Computed values

1. CaAg3In2 [C2/m]: r2SCAN elastic stiffness constant C44 21.9 GPa, elastic stiffness constant C55 22.4 GPa, elastic stiffness constant C66 24.9 GPa, elastic stiffness constant C15 0.5 GPa, elastic stiffness constant C25 -14.4 GPa, elastic stiffness constant C35 15.3 GPa